Q: What does HISS + transition-state theory with a kT/h prefactor give for regular network Si-O bond near the interface of a-SiO2 with an a-La2O3 overlayer (2.7 Å into the amorphous SiO2 from interface 1, total charge 0, reaction: Si-O + H2 → Si-H + H-O) (remark: one path at one site in one model; may include a change elsewhere in the stack; not checked against measurements)?
A: The log10(k_forward [s⁻¹]), ZPE included, at 125 °C is -12.0, the log10(k_forward [s⁻¹]), ZPE included, at 400 °C is -1.6, the log10 of the reverse-reaction rate per second with zero-point vibrational energy correction, 125 °C is -10.5 and the log10 of the reverse-reaction rate per second with zero-point vibrational energy correction, 400 °C is -0.7.

Task: estimate the HISS + transition-state theory with a kT/h prefactor result for regular network Hf-O bond near the interface of a-InGaZnO4 with an a-HfO2 overlayer (2.3 Å into the amorphous HfO2 from interface 1, total charge 0, reaction: Hf-O + H2 → Hf-H + H-O) (remark: one path at one site in one model; not checked against measurements).
Answer: log10(k_forward [s⁻¹]), ZPE included, at 125 °C 8.3, log10(k_forward [s⁻¹]), ZPE included, at 400 °C 10.4, log10 of the reverse-reaction rate per second with zero-point vibrational energy correction, 125 °C 7.9 and log10 of the reverse-reaction rate per second with zero-point vibrational energy correction, 400 °C 10.2

Task: estimate the RPBE + transition-state theory with a kT/h prefactor result for regular network Al-O bond near the interface of a-In3GaZn2O8 with an a-Al2O3 overlayer (0.0 Å into the amorphous Al2O3 from interface 1, total charge 0, reaction: among the atoms of Al-O + H2, a step that breaks In-O, In-O, Zn-O, O-Al, O-Al, Al-O and H-H and forms Ga-H, Ga-O, In-H, Zn-O, Zn-O, O-Al, O-H and Al-O) (remark: one path at one site in one model; a more direct path may be much lower; may include a change elsewhere in the stack; not checked against measurements).
Answer: log10(k_forward [s⁻¹]), ZPE included, at 125 °C -18.4, log10(k_forward [s⁻¹]), ZPE included, at 400 °C -5.4, log10 of the reverse-reaction rate per second with zero-point vibrational energy correction, 125 °C -15.4 and log10 of the reverse-reaction rate per second with zero-point vibrational energy correction, 400 °C -3.6

Q: What does HISS + transition-state theory with a kT/h prefactor give for a Si dangling bond (backed by two Ge and one O) near the interface of HfO2/SiO2 on Si0.75Ge0.25(001) strained to Si (0.4 Å into the Si0.75Ge0.25 from interface 4, the lower (001) face of Si0.75Ge0.25 against SiO2, total charge 0, reaction: among the atoms of Si-Cl + H2O, a step that breaks Si-Cl and forms Si-O, Hf-Cl and Cl-H) (remark: one path at one site in one model; a more direct path may be much lower; the reactants have a lower arrangement; not checked against measurements)?
A: The log10(k_forward [s⁻¹]), ZPE included, at 125 °C is 7.2 and the log10(k_forward [s⁻¹]), ZPE included, at 400 °C is 9.7.

Q: What does LC-ωPBE + transition-state theory with a kT/h prefactor give for a near-interface Si dangling bond with three O neighbours in SiO2 on the polar 4H-SiC surfaces (4.6 Å into the amorphous SiO2 from interface 1, the Si face, (0001), of 4H-SiC against SiO2, total charge 0, reaction: Si• + HF → Si-F + H) (remark: one path at one site in one model; the released atom ends up bonded, not free; an end point may not be fully relaxed; more than one step, with one saddle converged; the reactants have a lower arrangement; not checked against measurements)?
A: The log10(k_forward [s⁻¹]), ZPE included, at 125 °C is 3.2 and the log10(k_forward [s⁻¹]), ZPE included, at 400 °C is 7.4.

Task: estimate the HSE06 + transition-state theory with a kT/h prefactor result for an O vacancy near the interface of amorphous Al2O3 on bixbyite In2O3(001) (4.8 Å into the bixbyite In2O3 from interface 2, total charge 0, reaction: the O vacancy + H2 → 2 H on its cations) (remark: one path at one site in one model; not checked against measurements).
Answer: log10(k_forward [s⁻¹]), ZPE included, at 125 °C 6.0, log10(k_forward [s⁻¹]), ZPE included, at 400 °C 9.1, log10 of the reverse-reaction rate per second with zero-point vibrational energy correction, 125 °C -5.2 and log10 of the reverse-reaction rate per second with zero-point vibrational energy correction, 400 °C 2.4

Q: What does HISS + transition-state theory with a kT/h prefactor give for near-interfacial V_O in an amorphous SiO2/InGaZnO4 bilayer, both layers amorphous (3.3 Å into the amorphous InGaZnO4 from interface 1, total charge +1, reaction: H in the O vacancy → the vacancy + H on a nearby anion) (remark: one path at one site in one model; the reactants have a lower arrangement; not checked against measurements)?
A: The log10(k_forward [s⁻¹]), ZPE included, at 125 °C is -5.3 and the log10(k_forward [s⁻¹]), ZPE included, at 400 °C is 2.4.

Q: What does r2SCAN + transition-state theory with a kT/h prefactor give for near-interfacial V_O in an amorphous HfO2/In2O3 bilayer, both layers amorphous (1.3 Å into the amorphous In2O3 from interface 1, total charge +1, reaction: H in the O vacancy → the vacancy + H on a nearby anion) (remark: one path at one site in one model; not checked against measurements)?
A: The log10(k_forward [s⁻¹]), ZPE included, at 125 °C is -4.1 and the log10(k_forward [s⁻¹]), ZPE included, at 400 °C is 3.1.